Simulation summary

r²SCAN run on carbon on the oxygen site with added hydrogen near the interface of a-HfO2 on a-InGaZnO4, 1.0 angstroms inside the InGaZnO4 (amorphous) from interface 2 (remark: one site in one model; includes a wider rearrangement of the stack; the passivant doesn't stay bonded at the defect; an unsure charge correction; not checked against measurements) finished: binding energy relative to interstitial H 5.8 Å into amorphous InGaZnO4, bound positive, Fermi level at the amorphous InGaZnO4 valence band edge = -0.81 eV, hydrogen binding energy with respect to interstitial H 5.8 Å into amorphous InGaZnO4 (positive = bound), Fermi level in the middle of the amorphous InGaZnO4 band gap = -0.81 eV, binding energy (positive if bound) relative to interstitial H 5.8 Å into the amorphous InGaZnO4, Fermi level at the CBM of amorphous InGaZnO4 = -0.47 eV